Simulation summary

We ran r²SCAN+rVV10 on SiTeSe [P2₁/c, No. 14] and found that its cell volume per atom is 32.9 Å³/atom.
When Bi3O4 [C2/c] is calculated with r²SCAN+rVV10, the cell volume per atom is 18.1 Å³/atom.
When tantalum molybdenum nitride (Ta₂MoN₅) [C2, No. 5] is calculated with r2SCAN, the cell volume per atom is 12.2 Å³/atom.
We ran r²SCAN+rVV10 on CuZrSbO5 [Pc] and found that its cell volume per atom is 11.5 Å³/atom.
We ran r2SCAN on Mn2Ga6P [P2221] and found that its cell volume per atom is 17.3 Å³/atom.
When barium niobium cobalt arsenide (BaNb₂Co₂As₄) [Imma, No. 74] is calculated with r2SCAN, the cell volume per atom is 20.8 Å³/atom.
When NbMn5Ru4 [Amm2] (no spin) is calculated with r2SCAN, the cell volume per atom is 12.6 Å³/atom.
When lanthanum yttrium rhodium oxide (La₂YRhO₆) [P2₁/m, No. 11] is calculated with r2SCAN, the cell volume per atom is 13.8 Å³/atom.
When Nb₂SeS₂ [P1̄, No. 2] is calculated with r²SCAN+rVV10, the cell volume per atom is 19.4 Å³/atom.
We ran r2SCAN on gold gallium silicide (Au₂GaSi₂) [P2₁/m, No. 11] and found that its cell volume per atom is 19.3 Å³/atom.
We ran r²SCAN+rVV10 on nickel titanium telluride (Ni₃TiTe₅) [P1̄, No. 2] and found that its cell volume per atom is 22.7 Å³/atom.
We ran r2SCAN on Ag3ZnO2 [Pc] and found that its cell volume per atom is 14.3 Å³/atom.
When Zr2VB2 [P4/mbm] is calculated with r2SCAN, the cell volume per atom is 13.8 Å³/atom.
When CaBiSiO4Cl [P2/c] is calculated with r²SCAN+rVV10, the cell volume per atom is 14.9 Å³/atom.
When Sr3VO5 [Pnma] is calculated with r²SCAN+U, the cell volume per atom is 15.1 Å³/atom.
When yttrium copper oxide (Y₃CuO₅) [C2/m, No. 12] is calculated with r2SCAN, the cell volume per atom is 14.6 Å³/atom.
We ran r²SCAN+U on CoWO₃(BO₃) [P3̄, No. 147] and found that its cell volume per atom is 10.2 Å³/atom.
When tungsten molybdenum nitride (W₂MoN₅) [P31m, No. 157] is calculated with r2SCAN, the cell volume per atom is 10.5 Å³/atom.
We ran r2SCAN on YRhB2O6 [P21/c] and found that its cell volume per atom is 9.5 Å³/atom.
When Au6AlSi [C2/c] is calculated with r2SCAN, the cell volume per atom is 18.1 Å³/atom.
When Mg₃O₂Se [P4/mmm, No. 123] is calculated with r²SCAN+rVV10, the cell volume per atom is 13.8 Å³/atom.
When lanthanum protactinium oxide (La₂Pa₂O₇) [Fd3̄m, No. 227] is calculated with r2SCAN, the cell volume per atom is 15.6 Å³/atom.
We ran r2SCAN on the Na-Ca-Bi compound NaCaBi [P4/nmm, No. 129] and found that its cell volume per atom is 30.8 Å³/atom.
When manganese indium carbide (Mn₂InC) [R3̄m, No. 166] is calculated with r2SCAN, the cell volume per atom is 12.9 Å³/atom.